Calculated properties

With LDA, we obtain for the (010) surface of Ir3Rh (C2/m) (6.8 Å film) a density of states within about 0.2 eV of the Fermi level of 1.558 states/eV per atom.
With PBE, we obtain for monoclinic ordered CoGe$_{0.5}$Si$_{0.5}$ (C2/m, no. 12) a density of states within about 0.2 eV of the Fermi level of 0.500 states/eV per atom.
Calculations on rocksalt manganese(II) oxide with PBEsol (remark: not the ground state) yield a density of states within about 0.2 eV of the Fermi level of 0.527 states/eV per atom, a mean Fermi velocity of 4.401 10⁵ m/s, a spin polarisation near the Fermi level of 29.54 % and a largest spin moment on one atom of 4.119 μB. Experiment gives MnO (Fm-3m) an ordered moment of 5 μB (for Mn, neutron diffraction).
With LDA, we obtain for the (10-10) surface of Nb2GaC (P63/mmc) (13.4 Å film) a density of states within about 0.2 eV of the Fermi level of 0.532 states/eV per atom.
Calculations on the (11-20) surface of PtCoOSe (R3m) (7.7 Å film) with PBEsol yield a density of states within about 0.2 eV of the Fermi level of 0.670 states/eV per atom.
With PBE, we obtain for the (10$\bar{1}$0) facet of trigonal Zr$_{3}$C$_{2}$N (P$\bar{3}$1m, no. 162) (slab thickness = 14.6 Å) a density of states within about 0.2 eV of the Fermi level of 0.409 states/eV per atom.
With PBEsol, we obtain for the (11-20) surface of Sc2Y (R-3m) (6.7 Å film) a density of states within about 0.2 eV of the Fermi level of 2.042 states/eV per atom.
With r²SCAN, we obtain for a slab cut parallel to the (110) plane of NiMoSi (film thickness ~10 Å, plane indexed on the ordered lattice, Cr replacing the outermost Mo atoms) a density of states within about 0.2 eV of the Fermi level of 0.760 states/eV per atom, a spin polarisation near the Fermi level of 53.48 % and a largest spin moment on one atom of 3.484 μB.
Calculations on the (010) facet of monoclinic Al$_{3}$Ag (P2/c, no. 13) (slab thickness = 11.5 Å) with LDA yield a density of states within about 0.2 eV of the Fermi level of 0.381 states/eV per atom.
With RPBE, we obtain for the (10$\bar{1}$0) facet of hcp cobalt (slab thickness = 12.8 Å) a density of states within about 0.2 eV of the Fermi level of 0.878 states/eV per atom, a spin polarisation near the Fermi level of -65.85 % and a largest spin moment on one atom of 1.788 μB.
Calculations on the (001) facet of monoclinic CuAl (C2/m, no. 12) (slab thickness = 13.0 Å) with r²SCAN yield a density of states within about 0.2 eV of the Fermi level of 0.233 states/eV per atom.
With PBE, we obtain for trigonal AlGaNAs (P3m1, no. 156) a density of states within about 0.2 eV of the Fermi level of 0.142 states/eV per atom and a mean Fermi velocity of 4.041 10⁵ m/s.
With PBEsol, we obtain for the (100) facet of orthorhombic TiGeSi (Fdd2, no. 43) (slab thickness = 3.7 Å) a density of states within about 0.2 eV of the Fermi level of 0.646 states/eV per atom.
With PBE, we obtain for orthorhombic ordered Ta$_{0.5}$Nb$_{0.5}$ (Cmme, no. 67) a density of states within about 0.2 eV of the Fermi level of 1.434 states/eV per atom and a mean Fermi velocity of 4.442 10⁵ m/s.
With PBE, we obtain for the (001) surface of TiCoSi (Pnma) (10.3 Å film) a density of states within about 0.2 eV of the Fermi level of 1.107 states/eV per atom.
With PBEsol, we obtain for the (100) facet of orthorhombic NbTiO$_{4}$ (Cmmm, no. 65) (slab thickness = 6.6 Å) a density of states within about 0.2 eV of the Fermi level of 0.460 states/eV per atom.